Ge(001)/MoN interface; r2SCAN with HSE06 band edges (remark: this method failed a lab check: a barrier's change between two nitrides or other such compounds on Si or Ge); n-type barrier height 0.712 eV; p-type barrier height -0.0597 eV
tetragonal Pt3Ge(101)/trigonal BaSb2O6(11-20) interface; r2SCAN+rVV10 (remark: this method failed a lab check: work of separation); work of separation per unit area 1.59 J/m2
hexagonal Ru(0001)/monoclinic HfO2(10-1) interface, coincidence cell 2; r2SCAN+rVV10; d_min (film–substrate) 2.03 Å; interface dipole 0.946 eV
Pm-3m PbTiO3(110) on R-3m RbLaO2(10-14); r2SCAN+rVV10 with HSE06 band edges; VBM of PbTiO3 relative to RbLaO2 -0.303 eV; CBM of PbTiO3 relative to RbLaO2 -2.34 eV